Task: estimate the HSE06+D3 result for Bi2Sb2STe5 (No. 160) (uniaxial strain ∥ [11-20]: -1%).
Answer: cell parameter along the c axis 61.29 angstrom, D_calc 6.960 g/cm3, mean NN distance 2.973 angstrom, minimum distance from Bi to its nearest neighbors 2.754 angstrom, longest Bi–X distance (X = first-shell neighbor) 3.203 angstrom and average transverse strain 0.342 %